First-principles data

| formula | system | functional | remark | result |
|---|---|---|---|---|
| amorphous InGaZnO4 quenched at 270 K/ps | Ga atom (bonded to 4 O; 3.32 Å from the defect) at an O vacancy holding two H (charge +2; as one H on metal and a hydroxyl; the missing O was bonded to 3 Zn; nearest metals Zn at 1.8 Å, Zn at 2.2 Å, Zn at 2.5 Å, Zn at 3.2 Å and In at 3.7 Å) | HSE06 on r²SCAN geometries | such values missed their lab check; a learned potential made the glass | quadrupole coupling C_Q of ⁷¹Ga 16.4 MHz |
| phosphosilicate glass with one P to eight Si (modelled as Si32P4O74) | reaction P-O + H2 → P-H + H-O of one molecule with one P-O bond, at one 1.59 Å bond picked as typical, with the attacked P bonded to 4 O, and the leaving O to 2 P at an angle of 133° to the bond, at the transition state | r²SCAN+rVV10 | the glass is a bond-switching model; the highest of 2 saddles; the H passes by way of another atom; a higher saddle may lie on the way | imaginary wavenumber with the rest of the glass held still 1504 cm-1; distance from the attacked P to the leaving O 1.59 Å; distance from the attacked P to the molecule's attacking H 1.75 Å; distance from the molecule's attacking H to the transferred H 1.08 Å; distance from the leaving O to the transferred H 2.52 Å |
| bare Si(100), with buckled dimers (p(2×2)) | reaction GaMe3 → GaMe2* + Me* (dissociative adsorption), 1.18 nm² surface cell | r²SCAN+rVV10 | - | change in the cell's outward dipole (with the products adsorbed, from the surface before the step) 0.36 e Å |
| gas-phase ligand exchange SiH2Cl2 + Al(N(CH3)2)3 → SiHCl2N(CH3)2 + AlH(N(CH3)2)2 | - | ωB97X-D3(BJ) | - | reaction entropy at 298 K and 1 bar 27.7 J/(mol K); zero-point contribution to the reaction enthalpy -1.4 kJ/mol |
| polar orthorhombic (Pca21) Hf0.5Zr0.5O2 with Sn on 6.25% of the cation sites and uncompensated vacancies on 1.56% of the O sites | stress-free, one quasi-random Hf15Zr15Sn2O63 cell | HSE06 hybrid DFT | not checked against measurements | calculated band gap (counting any defect levels) 3.68 eV |
| amorphous Al2O3 with 7.2 OH/nm² | reaction O-H* + MoCl5 → O-MoCl4* + HCl at a full inhibitor layer of acetic acid (bound by AcOH + OH* → C2H3O2* + H2O; 5.4 per nm²), 1.11 nm² surface unit cell | r²SCAN+rVV10 | not checked against measurements; a higher saddle may lie on the way; a surface atom is drawn up, over an unknown barrier; an unconfirmed saddle; one patch of a glass that a learned potential made; other bonds change too; the reference layer relaxed to a lower form; the slab has a lower form | transition-state energy (relative to the separated reactants) 1.62 eV; activation barrier (from the adsorbed state) 2.90 eV; shift of the transition-state energy by the inhibitor (inhibited less uninhibited surface, each at its best site) 2.93 eV |
| normal-density amorphous SiO2 generated by bond switching | one H2O molecule | r²SCAN on r²SCAN+rVV10 geometries | not checked against measurements; the glass is a bond-switching model; in some cells a lower path may be missing | barrier to permeation (highest point of the easiest path through the glass, relative to the free gas, median over 5 cells) 0.27 eV; barrier to diffusion (highest point of the easiest path through the glass, relative to the lowest site, median over 5 cells) 0.68 eV |
| In-Ga-Zn oxide (amorphous, 3:1:2 metal atomic ratio) | In atom (neighbours O at 2.19, 2.24, 2.24, 2.33 and 2.64 Å; H at 2.37 Å; nearest metal Ga at 2.86 Å; 2.2 Å from the defect) with the most spin in its sphere at an O vacancy holding one H (charge 0; as H on metal; the missing O was bonded to 2 In, 1 Ga and 1 Zn; nearest metals Zn at 1.9 Å, Ga at 2.0 Å, In at 2.1 Å, In at 2.2 Å and Ga at 3.7 Å) | r2SCAN meta-GGA | not checked against measurements; a learned potential made the glass; it may ionize in a larger cell; this method's Ga and In couplings were 30 to 70% too small in two measured radicals; the isotropic part lacks core polarization; this form is never the stable one in HSE06 | isotropic ¹¹⁵In hyperfine coupling 6012 MHz; principal ¹¹⁵In hyperfine value (smallest in size) 5949 MHz; principal ¹¹⁵In hyperfine value (middle in size) 5950 MHz; principal ¹¹⁵In hyperfine value (largest in size) 6135 MHz |